Within RPBE//rev-vdW-DF2, SiHCl3 adsorbed on Si-terminated HfSi(210) (axes b < c < a) (remark: the same calculation in rev-vdW-DF2 missed its lab check; some starts fell apart, so it may be short-lived) is found to have an adsorption energy (negative if bound) of -0.52 eV and a formation energy (against HCl(g), SiH4(g) and H2(g)) of -2.66 eV.
Within HSE06-D3//r2SCAN+rVV10, Ti(OiPr)4 adsorbed on bare monoclinic ZrO2(-111) (molecularly adsorbed at 0.56 per nm²) (remark: not checked against measurements; at best metastable, as a reacted form is lower in r2SCAN+rVV10) is found to have an adsorption energy (negative if bound) of -4.03 eV.
Co(iPr-dad)2 adsorbed on Co/Si-terminated CoSi(100) precovered with 20.5 Co per nm² (1.56 nm² cell, iPr-dad: 1,4-diisopropyl-1,4-diazabutadiene) was studied in RPBE//rev-vdW-DF2 (remark: the same calculation in rev-vdW-DF2 missed its lab check on clean surfaces; may include the slab's own magnetism), where its adsorption energy (negative if bound) equals -0.29 eV.
MoOI3 on Si-terminated tetragonal MoSi2(112) was studied in RPBE//rev-vdW-DF2 (remark: the same calculation in rev-vdW-DF2 missed its lab check; some starts fell apart, so it may be short-lived), where its adsorption energy (negative if bound) equals -2.19 eV and its formation energy (against Mo(s), HI(g), H2O(g) and H2(g)) equals -3.16 eV.
Within HSE06-D3//r2SCAN+rVV10, Fe(acac)3 on hydroxyl-terminated α-Al2O3(0001) with 15.3 nm⁻² bridging OH (molecularly adsorbed at 0.73 per nm²) (remark: not checked against measurements) is found to have an adsorption energy (negative if bound) of -1.42 eV.
SiH4 on the OH/H-terminated Si0.5Ge0.5(100) surface (OH on each dimer's Si, H on its Ge, on alternate sides of the row) (molecularly adsorbed at 0.82 per nm²) was studied in RPBE-D3//r2SCAN+rVV10 (remark: not checked against measurements; one random arrangement of the alloy), where its adsorption energy (negative if bound) equals -0.24 eV.
Within rev-vdW-DF2, HfCl4 adsorbed on the bare (111) facet of Al (molecularly adsorbed at 0.91 per nm²) (remark: the same calculation in r2SCAN+rVV10 missed its lab check) is found to have an adsorption energy (negative if bound) of -0.93 eV.
MeOH adsorbed on Si(100)-(2×1), with one OH and one H on each dimer, and every OH on the same side of the row (molecularly adsorbed at 0.85 per nm²) was studied in RPA+rSE@PBEsol//r2SCAN+rVV10 (remark: not checked against measurements), where its adsorption energy (negative if bound) equals -0.77 eV.
Within RPBE-D3//r2SCAN+rVV10, CoCp(CO)2 adsorbed on hydroxylated monoclinic HfO2(-111), with 2.3 terminal OH, 2.3 bridging OH and 2.3 H2O per nm² (molecularly adsorbed at 0.76 per nm²) (remark: not checked against measurements) is found to have an adsorption energy (negative if bound) of -0.64 eV.
Within RPBE, atomic N adsorbed on Ru(0001), with a quarter layer of O in hcp hollows (2×2) (coverage 0.99 per nm²) (remark: not checked against measurements) is found to have an adsorption energy (negative if bound) of -5.13 eV and an adsorption energy (against half a free N2 molecule) of -0.06 eV.
Within rev-vdW-DF2, NH3* on Pt(111) (remark: this method missed its lab check) is found to have an adsorption energy (negative if bound) of -1.19 eV.
Within RPBE-D3//r2SCAN+rVV10, NH3 adsorbed on bare InP(110) (coverage 0.68 per nm², intact) (remark: the same calculation in r2SCAN+rVV10 missed its lab check) is found to have an adsorption energy (negative if bound) of -1.03 eV.
Within rev-vdW-DF2, cyclo[CH2CH2CH2CHCH] adsorbed on Al/Co-terminated CoAl(110) (remark: this method missed its lab check) is found to have an adsorption energy (negative if bound) of -1.38 eV and a formation energy (against CH4(g) and H2(g)) of 3.42 eV.
ring fragment cyclo[CH2CH2CH2CH2CHCH] adsorbed on the Si-terminated Mo3Si(110) facet was studied in rev-vdW-DF2 (remark: this method missed its lab check), where its adsorption energy (negative if bound) equals -0.63 eV and its formation energy (against CH4(g) and H2(g)) equals 4.60 eV.
Within RPBE-D3//r2SCAN+rVV10, MgCp2 adsorbed on bare AlN(10-10) (molecularly adsorbed at 1.08 per nm²) (remark: not checked against measurements; partly dissociated, with a bond stretched by over 18%) is found to have an adsorption energy (negative if bound) of -3.38 eV.
Within r2SCAN+rVV10//rev-vdW-DF2, NH3 adsorbed on an aluminum-terminated γ-TiAl(110) slab (remark: the same calculation in rev-vdW-DF2 missed its lab check; the slab's lower magnetic state isn't used) is found to have an adsorption energy (negative if bound) of -0.99 eV.
Within RPBE//rev-vdW-DF2, MoO2Cl adsorbed on Mo(110) precovered with 8.0 O per nm² (1.12 nm² cell) (remark: the same calculation in rev-vdW-DF2 missed its lab check on clean surfaces; the layer rearranges into a higher form than its reference, and a lower one may exist) is found to have an adsorption energy (negative if bound) of -2.55 eV.
Zr(N(CH3)2)4 adsorbed on Si-terminated ZrSi2(021) (axes c < a < b) was studied in rev-vdW-DF2 (remark: this method missed its lab check), where its adsorption energy (negative if bound) equals -2.28 eV and its formation energy (against Zr(s), CH4(g), NH3(g) and H2(g)) equals 3.59 eV.
Within r2SCAN+rVV10, CO2 adsorbed on 4H-SiC(0001), with one OH on each top Si atom (coverage 1.02 per nm², intact) (remark: not checked against measurements; an idealized termination) is found to have an adsorption energy (negative if bound) of -0.25 eV.
In(CH3)3/MgO(100) (clean surface) (molecularly adsorbed at 0.71 per nm²) was studied in rev-vdW-DF2//r2SCAN+rVV10 (remark: not checked against measurements), where its adsorption energy (negative if bound) equals -0.97 eV.
HCl on an a-SiO2 surface with an OH density of 4.1 nm⁻² (molecularly adsorbed at 0.69 per nm²) was studied in HSE06-D3//r2SCAN+rVV10 (remark: the same calculation in r2SCAN+rVV10 missed its lab check; one small patch, and a learned potential made the glass; the surface is metastable, as it has a lower form), where its adsorption energy (negative if bound) equals -0.49 eV.
Within rev-vdW-DF2, GaCl3 adsorbed on the bare (111) facet of Rh (molecularly adsorbed at 1.01 per nm²) (remark: the same calculation in r2SCAN+rVV10 missed its lab check; counts from the monomer, though the vapour can be largely dimers; at best metastable, as a reacted form is lower in r2SCAN+rVV10) is found to have an adsorption energy (negative if bound) of -2.42 eV.
Within rev-vdW-DF2, SiI3CH3 adsorbed on Si-terminated C49-TiSi2(021) (axes a < c < b) (remark: this method missed its lab check) is found to have an adsorption energy (negative if bound) of -0.59 eV and a formation energy (against CH4(g), SiH4(g), HI(g) and H2(g)) of -2.55 eV.
NH2 adsorbed on bare TiN(100) (coverage 0.86 per nm², intact) was studied in vdW-DF2 (remark: the same calculation in r2SCAN+rVV10 missed its lab check), where its adsorption energy (negative if bound) equals -2.85 eV.
Cl2/Ge(100)-(2×1)-H (one H bonded to each dimer atom) (molecularly adsorbed at 0.78 per nm²) was studied in r2SCAN+rVV10 (remark: not checked against measurements; at best metastable, as a reacted form is lower in r2SCAN+rVV10), where its adsorption energy (negative if bound) equals -0.31 eV.
Within rev-vdW-DF2, adsorbed CH3Cl on Si-terminated NiSi2(111) (remark: this method missed its lab check) is found to have an adsorption energy (negative if bound) of -0.26 eV and a formation energy (against CH4(g), HCl(g) and H2(g)) of 0.59 eV.
Within r2SCAN+rVV10, ZnEt2 adsorbed on β-Si3N4(0001) with 6.0 NH2 and 6.0 NH per nm² (molecularly adsorbed at 0.67 per nm²) (remark: not checked against measurements) is found to have an adsorption energy (negative if bound) of -0.75 eV.
SiH4 adsorbed on Co(0001) was studied in RPBE//rev-vdW-DF2 (remark: the same calculation in rev-vdW-DF2 missed its lab check; some starts fell apart, so it may be short-lived), where its adsorption energy (negative if bound) equals -1.03 eV.
Within r2SCAN+rVV10 in VASP, MoCl5 adsorbed on the bare (111) facet of Cu (molecularly adsorbed at 1.14 per nm²) (remark: this method missed its lab check; may be in another magnetic state) is found to have an adsorption energy (negative if bound) of -3.84 eV.
Within HSE06-D3//r2SCAN+rVV10, SiCl4 adsorbed on GaN(10-10) carrying a single NH2 on every top-layer Ga and a single H on every top-layer N (molecularly adsorbed at 1.01 per nm²) (remark: not checked against measurements; at best metastable, as a reacted form is lower in r2SCAN+rVV10) is found to have an adsorption energy (negative if bound) of -1.40 eV.
Within rev-vdW-DF2//r2SCAN+rVV10, iPrOH adsorbed on bare rutile SnO2(110) (molecularly adsorbed at 0.78 per nm²) (remark: depends on the slab's thickness) is found to have an adsorption energy (negative if bound) of -1.81 eV.
Within optB88-vdW//rev-vdW-DF2, WOI2* on W(110) (remark: the same calculation in rev-vdW-DF2 missed its lab check; some starts fell apart, so it may be short-lived) is found to have an adsorption energy (negative if bound) of -6.01 eV and a formation energy (against W(s), HI(g), H2O(g) and H2(g)) of -4.82 eV.